DFT results

[PBE0-D3(BJ)//ωB97X-D3(BJ)] exit-channel complex of the gas-phase Rh(CH2CHCH2)3 + Si2H6 → Rh(CH2CHCH2)2(SiH3) + SiH3CH2CHCH2 silylation, singlet (remark: not checked against measurements): enthalpy at 298 K relative to the separated reactants = -69.8 kJ/mol
[LAK + Landauer transport] H at the Σ7 (321)[-111] symmetric tilt grain boundary in bcc Mo, interstitial, 2.69 solute atoms per nm² (remark: the same calculation in r2SCAN missed its lab check on pure metals' clean boundaries; may not be converged): specific resistance added to the clean boundary's = 0.004 fΩ m², specific resistance = 0.806 fΩ m², mean electron reflection probability = 48.0 %, Landauer conductance per area = 0.5954 ×10¹⁵ S/m²
[ωB97M-V//r²SCAN+rVV10] (001) SnF4, reaction Sn* + 4 F* + 3 CH4(g) → Sn vacancy + SnF(CH3)3(g) + 3 HF(g) at a top Sn atom (originally bonded to 6 F), 1.65 nm² cell (remark: r2SCAN+rVV10 missed its lab check on which materials etch): overall reaction energy per atom removed = 6.14 eV
[r²SCAN+rVV10] tetragonal (P42/nmc) HfO2, clamped to the polar phase's (011) plane at -1% biaxial strain, in its own lowest orientation (remark: not checked against measurements; the tetragonal cell is distorted, and is tetragonal only on average): shortest edge of the pseudocubic cell = 5.094 Å, middle edge of the pseudocubic cell = 5.094 Å, longest edge of the pseudocubic cell = 5.179 Å
[ωB97M-V//ωB97X-D3(BJ)] gas-phase ion-pair formation e⁻ + MoCl3(NEtMe) → MoCl2(NEtMe)⁺ (rearranged) + Cl⁻ + e⁻ (remark: not checked against measurements): thermochemical threshold energy at 0 K = 7.49 eV
[r²SCAN+rVV10] amorphous SiO2, reaction Si-O + H2O → Si-OH + H-O of one molecule with one Si-O bond, at one 1.61 Å bond picked for a low transition state, with the attacked Si bonded to 4 O, and the leaving O to 2 Si at an angle of 132° to the bond, before the molecule comes (remark: a learned potential made the glass): Bader charge of the attacked Si = 3.25 e, Bader charge of the leaving O = -1.63 e
[PBEsol] the Σ65 (740)[001] symmetric tilt grain boundary in fcc Cu (remark: the same calculation in r2SCAN missed its lab check): grain boundary energy = 1.005 J/m²
[scalar-relativistic r²SCAN] an isolated pair of neutral Zr and Pb atoms, lowest electronic state found: energy of the next electron configuration found above the lowest (0.8 Å apart) = 0.84 eV, energy of the next electron configuration found above the lowest (0.9 Å apart) = 0.82 eV, energy of the next electron configuration found above the lowest (1 Å apart) = 0.82 eV, energy of the next electron configuration found above the lowest (1.1 Å apart) = 0.82 eV, energy of the next electron configuration found above the lowest (1.2 Å apart) = 0.81 eV, energy of the next electron configuration found above the lowest (1.3 Å apart) = 0.72 eV
[r2SCAN] TiSi2 in Fddd, free-standing 1.21 nm diameter [100] nanowire, with a the shortest axis and c the longest, 39 atoms per repeat, as Ti13Si26, 300 K, current along the wire (remark: not checked against measurements; partly reconstructed from the ideal cut): ballistic conductance = 5.07 G₀, ballistic conductance per cross-sectional area = 0.344 ×10¹⁵ S/m², ratio to the bulk's ballistic conductance per area = 0.514, ratio to the bulk's conductivity (at the same constant relaxation time) = 0.193
[r2SCAN] IGZO (InGaZnO4) in P2/m, Sn_In-V_Zn associate, Ga and Zn ordered in rows, charge -1, on the In site with 6 O at 2.17 to 2.23 Å: Bader charge of O (one atom 3.1 Å from the defect's centre) = -1.31 e, Bader charge of O (one atom 3.2 Å from the defect's centre) = -1.27 e, Bader charge of O (one atom 3.3 Å from the defect's centre) = -1.27 e, Bader charge of O (one atom 3.7 Å from the defect's centre) = -1.29 e, Bader charge of Ga (one atom 4.0 Å from the defect's centre) = 1.93 e, Bader charge of O (one atom 4.1 Å from the defect's centre) = -1.29 e
[optB88-vdW//rev-vdW-DF2] c-CH2CH2CH2CH2CH2/Ir(211) (remark: the same calculation in rev-vdW-DF2 missed its lab check on binding energies): harmonic free energy of adsorption at 10 Pa (200 °C) = 0.31 eV, harmonic free energy of adsorption at 10 Pa (300 °C) = 0.56 eV, harmonic free energy of adsorption at 10 Pa (400 °C) = 0.79 eV
[optB88-vdW//rev-vdW-DF2] scission of surface-bound CHC into surface-bound CH and a carbon adatom on the Hf/N termination of HfN(100) (remark: the same calculation in rev-vdW-DF2 missed its lab check; the program warned about an electronic state): activation barrier from the adsorbed reactant = 2.76 eV
[r²SCAN with HSE06 band edges] rhombohedral lanthanum aluminate, Sb_La center (remark: r2SCAN misplaces the host's 4f levels; the host's gap may be too narrow): transition level above valence band (+2/0) = 1.39 eV, transition level below conduction band (+2/0) = 3.93 eV
[RPBE on r²SCAN+rVV10 geometries] one gallium atom on free-standing monolayer 1H-WSe2 with a vacancy of one tungsten and all its six selenium neighbours (remark: the same calculation in r2SCAN+rVV10 missed its lab check; the empty opening is metastable): binding energy (at its deepest site, against the free atom, positive if bound) = 4.85 eV, energy relative to an adatom on the pristine sheet (at its deepest site) = -4.66 eV
[r²SCAN+rVV10] 4H-SiC(0001), with one H on each top Si atom, etch step (*C)SiH3 + H(g) → *C• + SiH4(g) (H• breaking the last Si-C back bond, from the Si side; once the site has reacted with 2 H2), 0.98 nm² cell (remark: on the hexagonally stacked one of this polytype's two terraces): highest occupied level of the slab (before the step, relative to vacuum) = -6.03 eV, lowest unoccupied level of the slab (before the step, relative to vacuum) = -3.22 eV
[scalar-relativistic r²SCAN] free pair of neutral tin and barium atoms, lowest electronic state found, spin-unrestricted (remark: spin-contaminated, so the true ground state's may differ): net number of unpaired spins (0.6 Å apart) = 0.00